First-principles data

## wurtzite CdS, Pb dopant on a Cd site
r²SCAN+rVV10 results
nearest-neighbor Pb-S distance (charge state +2): 2.51 Å
Pb off-site displacement, q = +2: 0.02 Å